Formula & Space group & Case & Theory & Result \\
\hline
FeCo3Pt & P21/m, monoclinic & ε_biax = -0.75% in the (001) plane & DFT (PBEsol) & longest center-to-vertex distance in the Co coordination polyhedron 2.733 Å; strain perpendicular to the (001) plane 0.786 % \\
CoFeBi2O8 & Cmmm, orthorhombic & - & r2SCAN meta-GGA & longest center-to-vertex distance in the Co coordination polyhedron 2.081 Å \\
Ta4CoCu3Al4 & Amm2, orthorhombic & external pressure of 20 GPa & r2SCAN meta-GGA & longest center-to-vertex distance in the Co coordination polyhedron 2.816 Å; change in cell volume -8.432 % \\
TiCoSi & Pnma & -1.6% biaxial strain in the (001) plane & r2SCAN meta-GGA & longest center-to-vertex distance in the Co coordination polyhedron 2.336 Å; strain perpendicular to the (001) plane 1.340 % \\
Co2Cu3NiAl6 & Pm, monoclinic & [001] axis strained uniaxially by +3% & r2SCAN meta-GGA & longest center-to-vertex distance in the Co coordination polyhedron 2.525 Å; ⟨ε_⊥⟩ -0.652 % \\
Ru3CoAgAl4 & Fmm2, orthorhombic & ε_biax = +2.4% in the (001) plane & r2SCAN meta-GGA & longest center-to-vertex distance in the Co coordination polyhedron 3.172 Å; strain perpendicular to the (001) plane -3.008 % \\
NbIrCo2 & Amm2, orthorhombic & [010] axis strained uniaxially by -1% & r2SCAN meta-GGA & longest center-to-vertex distance in the Co coordination polyhedron 2.782 Å; ⟨ε_⊥⟩ 0.263 % \\
Co6GaAl5 & Cmmm, orthorhombic & - & r2SCAN meta-GGA & longest center-to-vertex distance in the Co coordination polyhedron 2.458 Å \\
Co3Au3Sn2 & Pm, monoclinic & [010] axis strained uniaxially by +1% & DFT (PBEsol) & longest center-to-vertex distance in the Co coordination polyhedron 3.392 Å; ⟨ε_⊥⟩ -0.487 % \\
Fe3Co3PdNi5 & Pmm2 & at 12 GPa & DFT (PBEsol) & longest center-to-vertex distance in the Co coordination polyhedron 2.530 Å; change in cell volume -4.682 % \\
Ti3Co2Si3 & Cmcm, orthorhombic & [010] axis strained uniaxially by -2.4% & r2SCAN meta-GGA & longest center-to-vertex distance in the Co coordination polyhedron 2.336 Å; ⟨ε_⊥⟩ 0.725 % \\
CoPtAl2 & P21, monoclinic & [100] axis strained uniaxially by +1.5% & DFT (PBEsol) & longest center-to-vertex distance in the Co coordination polyhedron 2.958 Å; ⟨ε_⊥⟩ -0.437 % \\